Computed values

DFT-r2SCAN predicts that V2Fe3Ru3 [#160] has a G-modulus of 114 GPa, a Young's modulus (Y) of 293 GPa, a Poisson's ratio of 0.29, a crystallographic density Dx of 9.17 g/cm3, a bulk modulus of 228 GPa and a universal anisotropy factor AU of 0.02.

r2SCAN+rVV10 predicts that Nb2PtTe6 [C2/m] has a G-modulus of 16.7 GPa, a Young's modulus (Y) of 42.9 GPa, a Poisson's ratio of 0.29, a crystallographic density Dx of 7.74 g/cm3, a bulk modulus of 29.4 GPa and a universal anisotropy factor AU of 2.8.

DFT-r2SCAN gives MgZn2TeO6 [#15] a G-modulus of 58.2 GPa, a Young's modulus (Y) of 154 GPa, a Poisson's ratio of 0.32, a crystallographic density Dx of 5.52 g/cm3, a bulk modulus of 147 GPa and a universal anisotropy factor AU of 0.87.

r2SCAN+rVV10 gives ZrBi2 [I4/mcm] a G-modulus of 41.1 GPa, a Young's modulus (Y) of 106 GPa, a Poisson's ratio of 0.29, a crystallographic density Dx of 10.7 g/cm3, a bulk modulus of 82.2 GPa and a universal anisotropy factor AU of 0.21.

DFT-r2SCAN predicts that NdIrGe2 [#71] has a G-modulus of 63.8 GPa, a Young's modulus (Y) of 164 GPa, a Poisson's ratio of 0.28, a crystallographic density Dx of 10.1 g/cm3, a bulk modulus of 127 GPa and a universal anisotropy factor AU of 0.28.

DFT-r2SCAN predicts that BaMg2IrZn [#123] has a G-modulus of 20.7 GPa, a Young's modulus (Y) of 55.3 GPa, a Poisson's ratio of 0.34, a crystallographic density Dx of 5.79 g/cm3, a bulk modulus of 56.5 GPa and a universal anisotropy factor AU of 5.0.

DFT-r2SCAN predicts that Nb14VGa [#123] has a G-modulus of 32.2 GPa, a Young's modulus (Y) of 90.6 GPa, a Poisson's ratio of 0.41, a crystallographic density Dx of 8.36 g/cm3, a bulk modulus of 166 GPa and a universal anisotropy factor AU of 0.95.

DFT-r2SCAN predicts that VNiGe [#62] has a G-modulus of 86.2 GPa, a Young's modulus (Y) of 218 GPa, a Poisson's ratio of 0.27, a crystallographic density Dx of 7.66 g/cm3, a bulk modulus of 155 GPa and a universal anisotropy factor AU of 0.34.

DFT-r2SCAN gives Ba3Ga2HfO8 [P-3m1] a G-modulus of 56.2 GPa, a Young's modulus (Y) of 143 GPa, a Poisson's ratio of 0.28, a crystallographic density Dx of 6.52 g/cm3, a bulk modulus of 107 GPa and a universal anisotropy factor AU of 0.67.

r2SCAN+U gives Ca3Mn(SO4)2(OH)6·3H2O [#194] a G-modulus of 31.0 GPa, a Young's modulus (Y) of 78.8 GPa, a Poisson's ratio of 0.27, a crystallographic density Dx of 2.58 g/cm3, a bulk modulus of 55.4 GPa and a universal anisotropy factor AU of 0.24. When Ca3Mn(SO4)2(OH)6(H2O)3 (despujolsite, P-62c) is measured, the density is 2.54 g/cm³ (calculated from X-ray cell).

DFT-r2SCAN predicts that La2Ni3Si2 [#14] has a G-modulus of 28.3 GPa, a Young's modulus (Y) of 77.2 GPa, a Poisson's ratio of 0.37, a crystallographic density Dx of 6.52 g/cm3, a bulk modulus of 96.1 GPa and a universal anisotropy factor AU of 0.42.

DFT-r2SCAN gives ScGe2TaO8 [#119] a G-modulus of 94.5 GPa, a Young's modulus (Y) of 248 GPa, a Poisson's ratio of 0.31, a crystallographic density Dx of 6.18 g/cm3, a bulk modulus of 219 GPa and a universal anisotropy factor AU of 0.97.